Calculated properties

| Formula | Symmetry | Case | Theory | Remark | Result |
|---|---|---|---|---|---|
| monoclinic FeNiSi$_{2}$ | P2$_{1}$, #4 | under uniaxial strain of +3% in the [100] direction | GGA-PBE | - | energy relative to the unstrained cell 7.663 meV/atom; uniaxial stress, positive in tension 7.195 GPa |
| monoclinic Y$_{2}$Sc$_{3}$InN$_{6}$ | Cm, #8 | - | PET-OMat-S (machine-learned potential) | - | volume 12.9 Å³/atom |
| hexagonal ZrNiAl | P-62m, #189 | +2% biaxial (11-20) strain at constant perpendicular cell length | PET-MAD-S 1.6 (machine-learned potential) | - | energy relative to the unstrained cell 11.44 meV/atom; mean in-plane stress, positive in tension 5.581 GPa |
| tetragonal RbKO | P4/nmm, #129 | - | r²SCAN | - | electron effective mass 0.45 m_e |
| cubic PrFe$_{4}$Co$_{3}$O$_{12}$ | Im-3, #204 | - | r²SCAN | 4f levels left out | theoretical gap between filled and empty bands at the mesh's k-points, which can be wider than the band gap (0 if under 0.1 eV) 0.00 eV |
| orthorhombic TiTaMoAl$_{9}$ | Fmm2, #42 | - | PET-OMat-S (machine-learned potential) | - | lowest optical phonon at the zone centre (negative if imaginary) 98.44 cm⁻¹ |
| CoRuAl2 | P4/mmm | +3% uniaxial strain along [001], other dimensions held | GGA-PBEsol | without LO-TO splitting | highest zone-center phonon 357 cm-1 |
| SnSeO5 | Pnma | - | MACE-MPA-0 (machine-learned potential) | - | volume 17.5 Å³/atom |
| Nb$_{2}$CSb MAX phase | - | - | SCAN | - | density of states within about 0.2 eV of the Fermi level 0.520 states/eV per atom |
| Ba2ScTaO6 | P4/mmm | +1% uniaxial strain along [100] | SevenNet-l3i5 (machine-learned potential) | - | energy relative to the unstrained cell 1.086 meV/atom; uniaxial stress, positive in tension 2.372 GPa |
| Mg2PtPd | Fm-3m | - | GGA-PBE | - | volume 16.0 Å³/atom |
| monoclinic Pt$_{4}$Ni$_{4}$Pd$_{3}$Si$_{5}$ | Pm, #6 | - | GGA-PBEsol | - | density of states within about 0.4 eV of the Fermi level 0.493 states/eV per atom |
| trigonal CdHgSTe | P3m1, #156 | under uniaxial strain of +0.5% in the [0001] direction | Stillinger-Weber (force field) | - | lowest optical phonon at the zone centre (negative if imaginary) 55.72 cm⁻¹ |
| tetragonal HfGeO$_{4}$ | P-4m2, #115 | - | GGA-PBEsol | doubtful | hole mass (harmonic mean over directions) 1.704 m_e |
| trigonal La$_{3}$Ti$_{2}$AlO$_{9}$ | P-3m1, #164 | under +1.5% shear between [0001] and [11-20] | SevenNet-0 (machine-learned potential) | - | energy relative to the unstrained cell -4.454 meV/atom; shear stress 0.903 GPa |
| rhombohedral GeSb$_{2}$S$_{2}$Te$_{2}$ | R3m, #160 | under biaxial strain of +2% in the (0001) plane | rVV10 | - | lattice constant a 4.223 Å; lattice constant c 39.16 Å; density 5.235 g/cm³; mean distance to the nearest neighbour 2.888 Å; shortest distance from Sb to its first shell of neighbours 2.935 Å; longest distance from Sb to its first shell of neighbours 3.042 Å |